We ran r2SCAN meta-GGA on an excess La atom in non-crystalline Al2O3 (charge state q = +3, arithmetic mean over cells) (remark: not checked against measurements; a learned potential made the glass; a lower path may be missing) and found that its diffusion barrier for 10 Å of travel starting at the global-minimum site is 5.26 eV.

When gaseous TeCl4 (name: tellurium tetrachloride) is calculated with ωB97M-V//ωB97X-D3(BJ), the Cl 3p component of the MO hosting the attached electron after geometry relaxation of the anion is 47 %, the Te 5p component of the MO hosting the attached electron after geometry relaxation of the anion is 45 %, the Te 5s component of the MO hosting the attached electron after geometry relaxation of the anion is 5 % and the rms radius of the added electron's orbital at the anion equilibrium geometry is 2.2 angstrom.